| formula | case | theory | remark | result |
|---|---|---|---|---|
| Ru(cymene)(chd) adsorbed on Ru(10-15) | chd: 1,3-cyclohexadiene, cymene: p-cymene | optB88-vdW//rev-vdW-DF2 | the same calculation in rev-vdW-DF2 missed its lab check | adsorbate binding energy (negative = attractive) -5.51 eV; energy of formation from Ru(s), CH₄(g) and H₂(g) 10.32 eV |
| F on H-saturated Si(100)-2×1 (one H per dimer atom) | coverage of 0.85 nm⁻² | RPBE-D3//r2SCAN+rVV10 | not checked against measurements; a bond of the surface opens | electronic adsorption energy ΔE_ads, exothermic negative -3.59 eV; adsorption energy E_ads, with ½ E(F₂) as the adsorbate reference -2.61 eV |
| AlMe2Cl adsorbed on β-Si3N4(0001) with 6.0 F and 6.0 NH per nm² | coverage 0.67 per nm², intact | CCSD(T)-corrected RPA+rSE//r2SCAN+rVV10 | not checked against measurements; counts from the monomer, though the vapour can be largely dimers | electronic adsorption energy ΔE_ads, exothermic negative -0.81 eV |
| bromine atom adsorbed on the clean (100) facet of TiN | coverage of 0.86 nm⁻² | r2SCAN+rVV10 | this method missed its lab check | electronic adsorption energy ΔE_ads, exothermic negative -3.78 eV; adsorption energy E_ads, with ½ E(Br₂) as the adsorbate reference -2.61 eV |
| ZrCp(NMe2)3 adsorbed on bare InP(110) | molecular adsorption, coverage 0.68 nm⁻² | HSE06-D3//r2SCAN+rVV10 | the same calculation in r2SCAN+rVV10 missed its lab check | electronic adsorption energy ΔE_ads, exothermic negative -1.75 eV |
| HCl on an amorphous SiO₂ film surface with [OH] = 4.1 nm⁻² | molecular adsorption, coverage 0.69 nm⁻² | HSE06-D3//r2SCAN+rVV10 | the same calculation in r2SCAN+rVV10 missed its lab check; one small patch, and a learned potential made the glass; the surface is metastable, as it has a lower form | electronic adsorption energy ΔE_ads, exothermic negative -0.49 eV |
| iPrOH adsorbed on bare rutile SnO2(110) | molecular adsorption, coverage 0.78 nm⁻² | r2SCAN+rVV10 | depends on the slab's thickness | electronic adsorption energy ΔE_ads, exothermic negative -2.11 eV |
| GaMe3 adsorbed on hydroxylated α-Al2O3(0001), with 15.3 bridging OH per nm² | molecular adsorption, coverage 0.73 nm⁻² | RPBE-D3//r2SCAN+rVV10 | not checked against measurements | electronic adsorption energy ΔE_ads, exothermic negative -1.00 eV |
| CF3 adsorbed on amorphous HfO2 with 6.7 OH per nm² | coverage 0.84 per nm², intact | RPBE-D3//r2SCAN+rVV10 | not checked against measurements; one small patch, and a learned potential made the glass | electronic adsorption energy ΔE_ads, exothermic negative -0.12 eV |
| hydrogen atom bound to the bare tungsten(110) surface | coverage of 0.88 nm⁻² | r2SCAN+rVV10 | this method missed its lab check | electronic adsorption energy ΔE_ads, exothermic negative -3.22 eV; adsorption energy E_ads, with ½ E(H₂) as the adsorbate reference -0.88 eV |
| WF₆ on Ir(111) bearing a (2×2) quarter layer of O at fcc sites | molecular adsorption, coverage 0.98 nm⁻² | rev-vdW-DF2 | not checked against measurements; partly dissociated, with a bond stretched by over 18%; a bond of the surface opens | electronic adsorption energy ΔE_ads, exothermic negative -0.53 eV |
| CH₃CH₂CH₃* on Si-terminated Mo₅Si₃(110) | - | r2SCAN+rVV10//rev-vdW-DF2 | the same calculation in rev-vdW-DF2 missed its lab check | adsorbate binding energy (negative = attractive) -0.35 eV; formation energy w.r.t. CH₄(g) + H₂(g) 1.16 eV |
| Pt(MeCp)(CH3)3 adsorbed on Si-terminated PtSi(011) (axes b < a < c) | - | r2SCAN+rVV10//rev-vdW-DF2 | the same calculation in rev-vdW-DF2 missed its lab check | adsorbate binding energy (negative = attractive) -1.26 eV; energy of formation from Pt(s), CH₄(g) and H₂(g) 9.53 eV |
| NH₂ on suspended monolayer hexagonal BN | molecular adsorption, coverage 0.74 nm⁻² | r2SCAN+rVV10 | not checked against measurements | electronic adsorption energy ΔE_ads, exothermic negative -0.16 eV |
| NH₃ adsorbed on Mo(110) with a precoverage of 12.5 NH nm⁻² | simulation cell of 1.12 nm² in the surface plane | optB88-vdW//rev-vdW-DF2 | the same calculation in rev-vdW-DF2 missed its lab check on clean surfaces | adsorbate binding energy (negative = attractive) -0.57 eV; coverage-induced change in adsorption energy from the clean surface (positive if weaker) 0.54 eV |
| iPrOH adsorbed on bare anatase TiO2(101) | molecular adsorption, coverage 0.86 nm⁻² | RPBE-D3//r2SCAN+rVV10 | - | electronic adsorption energy ΔE_ads, exothermic negative -1.08 eV |